Simulation summary

| crystal | case | method | remark | result |
|---|---|---|---|---|
| SiO2 glass with six Si atoms per OH group (represented by Si36O75H6) | reaction Si-OH + CH3OH → Si-OCH3 + H2O of one molecule with one Si-OH bond, single site chosen for low TS energy, bond length: 1.61 Å, attacked Si coordination: 4 O, leaving O coordination: 1 H + 1 Si, bond angle at that O: 121° | PBE0-D3(BJ) on r²SCAN+rVV10 geometries | the same calculation in r2SCAN+rVV10 missed its lab check on reaction energies; the glass is a bond-switching model; includes a lasting rearrangement of the glass | reaction energy (from the free gas and the empty glass, with the by-product removed to the gas, negative if favourable) 0.33 eV |
| decomposition of surface-bound CH4 to surface-bound CH3 and H on Si-terminated NbSi2(10-12) bearing a CH3 precoverage of 7.8 per nm² | A = 1.53 nm² | rev-vdW-DF2 | not checked against measurements; the surface itself rearranges; the layer rearranges into a higher form than its reference, and a lower one may exist; may include a further rebuilding of the surface | reaction energy (each species adsorbed separately) 0.43 eV |
| SiH3CH3(ads) → CH3(ads) + SiH3(ads) on Si-terminated TiSi2(111) (C54 phase) precovered with 17.6×10¹⁴ Ti atoms/cm² | A = 1.36 nm² | r²SCAN+rVV10//rev-vdW-DF2 | not checked against measurements; the program warned about an electronic state; an adsorbed state may be short-lived; it may split as it lands | reaction energy (each species adsorbed separately) -0.43 eV |
| hydroxylated α-cristobalite SiO2(101) (single silanols, 4.9 OH/nm²) | reaction O-Zr(NEtMe)3* → O-ZrH(NEtMe)2* + MeN=CHMe (β-hydride elimination; following O-H* + Zr(NEtMe)4 → O-Zr(NEtMe)3* + HNEtMe; the grafted Zr is bonded to one O and one OH of the surface), simulation cell of area 1.63 nm² | HSE06-D3(BJ)//r²SCAN+rVV10 | not checked against measurements | reaction energy (to the separated products) 2.35 eV; reaction energy (to the separated products, at the best site found) 2.11 eV; reaction energy (to the adsorbed products, before desorption) 1.34 eV; desorption energy of the gaseous product 1.01 eV |
| reaction Pt(MeCp)* + O* → Pt* + cyclo[C(CH3)(O)CHCHCHCH]* on Pt(111) | - | rev-vdW-DF2 | this method puts whole depositions too far uphill | reaction energy (each species adsorbed separately) 0.33 eV |
| GeS2 glass | reaction S-S + HCl → S-Cl + H-S of one molecule with one S-S bond, average of 3 typical bonds | PBE0-D3(BJ) on r²SCAN+rVV10 geometries | the same calculation in r2SCAN+rVV10 missed its lab check on reaction energies; a learned potential made the glass; many such bonds gave no path | reaction energy (from the free gas and the empty glass, negative if favourable) 0.47 eV |
| reaction OH* → H* + O* on Ru/Si-terminated CsCl-type RuSi(110) precovered with 12.3 Si per nm² | A = 0.97 nm² | optB88-vdW//rev-vdW-DF2 | not checked against measurements | reaction energy (each species adsorbed separately) -1.28 eV |
| elementary step Ir(CH2CHCH2)3* + * → Ir(CH2CHCH2)2* + CH2CHCH2* on Ir(100) | - | r²SCAN+rVV10//rev-vdW-DF2 | this method puts whole depositions too far uphill | reaction energy (each species adsorbed separately) -4.47 eV |
| the reaction Al(dmap)(CH3)2* → Al(CH3)2* + dmap* on Cu(111) | dmap: 1-dimethylamino-2-propoxide | optB88-vdW//rev-vdW-DF2 | this method puts whole depositions too far uphill | reaction energy (each species adsorbed separately) 0.93 eV |
| decomposition of SiH3Cl* to SiH2Cl* + H* over Ni/Si-terminated NiSi(111) in the presence of preadsorbed atomic chlorine (6.9 atoms/nm²) | A = 1.16 nm² | optB88-vdW//rev-vdW-DF2 | not checked against measurements; the layer rearranges into a higher form than its reference, and a lower one may exist | reaction energy (each species adsorbed separately) 0.12 eV |
| β-Si3N4(0001) with 6.0 NH2 and 6.0 NH per nm² | reaction N-SiHCl2* + NH2 → N-SiCl2* + NH3 (hydrogen abstraction by a radical; following N-H* + SiHCl3 → N-SiHCl2* + HCl; the grafted Si is bonded to one NH of the surface), 1.50 nm² cell | rev-vdW-DF2//r²SCAN+rVV10 | not checked against measurements | reaction energy (from the separated reactants to the separated products) -1.01 eV; reaction energy (from the separated reactants to the adsorbed products, before desorption) -1.24 eV; desorption energy of the gaseous product 0.24 eV |
| RuH(PF3)(ads) → Ru(PF3)(ads) + H(ads) on RuAl(110) with mixed Al/Ru termination | - | r²SCAN+rVV10//rev-vdW-DF2 | this method puts whole depositions too far uphill; a ligand is bound by another atom than usual; the slab's lower magnetic state isn't used | reaction energy (each species adsorbed separately) 0.38 eV |